DFT results

Compound	Symmetry	Theory	Centre of the most intense infrared absorption band [cm⁻¹]	IIR of the strongest band [km/mol]	Total intensity of the IR-active modes [km/mol]	Largest ωLO among the polar modes [cm⁻¹]
PbFCl-type calcium hydride bromide	-	r2SCAN+rVV10 and r2SCAN	832	1957	3031	1136
tetragonal BaSrTiO4	I4mm	r2SCAN	47	5745	9930	656
YRhO3	Pnma	r2SCAN	576	567	3283	655
BaSrV4N8	P-31m	r2SCAN	665	18375	32144	1035
triclinic ZnSnP2O7	P-1	r2SCAN	902	1656	8723	1229
orthorhombic LaSi3N5	P2_12_12_1	r2SCAN	841	1499	12034	1218
tetragonal MgCd4Se5	I-4	r2SCAN+rVV10 and r2SCAN	171	529	1798	296
BaGa2Si2O8	C2/c	r2SCAN	912	1185	8186	1100
rhombohedral CaLaPTe	R3m	r2SCAN+rVV10 and r2SCAN	217	1393	2181	291
tetragonal SrCaZnN2	I4mm	r2SCAN	653	1270	4263	784
Zn2Si2AsP3	C2	r2SCAN	484	598	2401	505
Rb2Si2S5	C2/c	r2SCAN+rVV10 and r2SCAN	525	382	2293	643
tetragonal vanadium(II) fluoride (VF2)	P4_2/mnm	r2SCAN+U and HSE06	456	386	664	566
monoclinic Ca2InIrO6	P2_1/c	PBEsol+U	608	1214	9445	682
rhombohedral MgRhF6	R-3	PBEsol+U	581	1036	2534	670
Rb2KCoF6	C2/m	r2SCAN+U and HSE06	474	436	1961	554